Compound, Symmetry, System, Theory, Remark, Result
TiB2, No. 191, "N(i), alternative low-energy site, N coordinated by 2 B, 1.10 Å from the nearest ideal B position", r²SCAN, -, N Bader charge -2.10 e; Bader atomic volume of nitrogen 9.1 Å^3
cleavage of CoCl2* into CoCl* + Cl* on a CoSi2(111) slab terminated by Si and pre-covered by 5.4 CH3 per nm², -, 1.12 nm² surface supercell, optB88-vdW//rev-vdW-DF2, the same calculation in rev-vdW-DF2 missed its lab check on clean surfaces' barriers; the saddle has no imaginary mode on a rigid slab; the surface itself rearranges, apparent activation energy relative to the gas-phase reactant -3.41 eV; ΔE_TS relative to the clean surface (gas-phase reference for both) -0.29 eV
hydrogen interstitial (H_i) in amorphous In-Zn oxide with In:Zn = 1:2, -, "E_F = E_CBM, μ = ½E(H2)", HSE06, "a learned potential made the glass; the activation energy is too high, to judge by measurements", "inter-sample standard deviation of the lowest formation energy plus the long-range migration barrier, charge state +1 0.11 eV"
the (11-20) surface of hexagonal (P-3m1) La2O3, -, "with water at a chemical potential of -1.0 eV from a free molecule's energy at 0 K, lowest termination found", r2SCAN+rVV10, not checked against measurements, water areal density 4.8 H2O per nm²